Computed values

When A15 Mo3Al in Pm-3n, no. 223 is calculated with PBEsol, the λ × mean-squared phonon energy is 206 meV² and the logarithmic average phonon frequency ω_log is 24.8 meV. We ran PBEsol on the Pt-Cd compound PtCd in P4/mmm, no. 123 and found that its λ × mean-squared phonon energy is 22 meV² and its logarithmic average phonon frequency ω_log is 10.0 meV.